| Formula | Space group | System | Method | Remark | Result | lab value |
|---|---|---|---|---|---|---|
| CsKWF6 (cesium potassium tungsten fluoride) | I-4m2 | - | LDA | - | computed band gap 0.00 eV | - |
| PbCl2 (lead chloride) | Fm-3m | - | PBEsol | - | hole mass (harmonic mean over directions) 1.323 m_e | - |
| CuInGeSe4 | I-4 | -2% biaxial strain in the (001) plane | AM05 | - | volume 25.0 Å³/atom | - |
| Mg4NiZnGe2 (magnesium nickel zinc germanide) | P-3m1 | - | PBE | - | lattice constant a 4.267 Å; lattice constant c 19.31 Å | - |
| BaCaTi2O6 (barium calcium titanium oxide) | P4mm | +1.5% biaxial strain in the (001) plane | MACE-MPA-0 (machine-learned potential) | - | volume 12.7 Å³/atom | - |
| InGaAlP3 (indium gallium aluminum phosphide) | Cm | -4.5% uniaxial strain along [010], other dimensions held | HSE06@PBE | - | computed band gap 1.81 eV | - |
| Ge3C5 | P-43m | - | PBEsol | - | density 5.653 g/cm³; mean distance to the nearest neighbour 1.770 Å; lattice constant a 4.338 Å; mean distance from the Ge site to its 4 nearest neighbours 1.966 Å | - |
| GeSiO4 | Cmmm | +0.8% biaxial strain in the (001) plane | GW (G0W0@LDA) | - | computed smallest direct gap 5.347 eV | - |
| Al3GaAs4 (aluminum gallium arsenide) | P-43m | +4.5% biaxial strain in the (111) plane | PBE | - | computed band gap 0.49 eV | unstrained Ga0.25Al0.75As (alloy, F-43m): band gap = 2.0 eV (300 K, indirect, Schottky barrier photoresponse) |
| intermetallic Ag2Pb | Fm-3m | - | EAM (force field) | - | volume 25.4 Å³/atom | - |
| Zn2SSe | P3m1 | - | Stillinger-Weber (force field) | - | volume 21.3 Å³/atom | - |
| Al2CS | R3m | -3% biaxial strain in the (0001) plane, other dimensions held | PBEsol | - | computed smallest direct gap 1.494 eV | - |
| L10 TiGa | P4/mmm | - | PBEsol | - | volume 15.1 Å³/atom | - |
| Hf2Ta2TiSe10 (hafnium tantalum titanium selenide) | P3m1 | - | PBE+D3(BJ) | - | lattice constant a 3.558 Å; lattice constant c 30.25 Å; density 7.795 g/cm³; mean distance to the nearest neighbour 2.613 Å; shortest distance from Ta to its first shell of neighbours 2.615 Å; longest distance from Ta to its first shell of neighbours 2.617 Å | - |
| Ga2GeSiO7 | Cm | - | HSE06@PBE | - | computed band gap 4.23 eV | - |
| As2OSe2 | P4/nmm | - | MACE-MPA-0+D3(BJ) (machine-learned potential) | without LO-TO splitting | highest zone-center phonon frequency 419 cm-1 | - |
| HfZrO4 (hafnium zirconium oxide) | P-4m2 | +2.25% shear strain between [001] and [110] | PBEsol | - | lowest optical phonon at the zone centre (negative if imaginary) 99.79 cm⁻¹; mean electronic relative permittivity 5.360; long-wavelength refractive index (mean over directions) 2.315 | - |
| SnPtS4 (tin platinum sulfide) | - | ultrathin sheet, +1% uniaxial strain along a shortest lattice vector | PBEsol | - | electron affinity 4.88 eV | - |
| HfNb2N3 (hafnium niobium nitride) | I4/mmm | - | r2SCAN | - | lattice constant a 3.138 Å; lattice constant c 13.58 Å; density 10.09 g/cm³; mean distance to the nearest neighbour 2.182 Å; shortest distance from N to its first shell of neighbours 2.160 Å; longest distance from N to its first shell of neighbours 2.431 Å | - |
| Cs6CoZnCl10 (cesium cobalt zinc chloride) | I-42m | - | PBEsol | doubtful | computed band gap 0.99 eV | - |
| rock-salt ScS | - | -1% biaxial strain in the (001) plane | WC | without LO-TO splitting | highest zone-center phonon frequency 342 cm-1 | - |
| Y2O3 | P21/m | - | LDA | - | computed band gap 2.62 eV | Y2O3 (cubic, Ia-3): band gap = 5.6 eV |
| RuNiGeSi | P4mm | - | PBEsol | - | density of states within about 0.2 eV of the Fermi level 0.345 states/eV per atom; Drude plasma energy (mean over directions) 4.841 eV; Drude plasma energy (in the basal plane) 5.176 eV; Drude plasma energy (along c) 4.090 eV; resistivity times mean free path, ρλ (mean over directions) 12.64 10⁻¹⁶ Ω m²; resistivity times mean free path, ρλ (in the basal plane) 11.25 10⁻¹⁶ Ω m² | - |
| Zn2GaAl3O8 (zinc gallium aluminum oxide) | Cm | +1% uniaxial strain along [010] | LDA | - | mean electron effective mass 0.30 m_e | - |